First-principles data

SnGe5 (space group Imm2, orthorhombic), (010) slab, 12.4 Å layer with hydrogen surface passivation; WC; electron affinity χ: 3.80 eV